{"compound": "rutile stannic oxide", "system": "substitutional Hf on the Sn site", "method": "DD-RSH-CAM", "remark": "this charge state isn't settled", "nearest-neighbour distance dNN of Hf (neighbour: O), charge +2 [angstrom]": 1.96, "Hf displacement from the ideal lattice site, charge state +2 [angstrom]": 0.34, "nearest-neighbour distance dNN of Hf (neighbour: O), charge +1 [angstrom]": 1.98, "Hf displacement from the ideal lattice site, charge state +1 [angstrom]": 0.19, "nearest-neighbour distance dNN of Hf (neighbour: O), charge 0 [angstrom]": 2.09, "Hf displacement from the ideal lattice site, charge state 0 [angstrom]": 0.00}
{"compound": "rock-salt TiN", "space_group": "Fm-3m", "system": "Mn on Ti's site", "method": "DFT (PBEsol)", "remark": "it may have changed its form; not checked against measurements", "ΔEf at a hydrostatic volume change ΔV/V0 = -1.5% [meV]": -71, "formation energy relative to the unstrained crystal at -2% biaxial strain in the (001) plane [meV]": -140}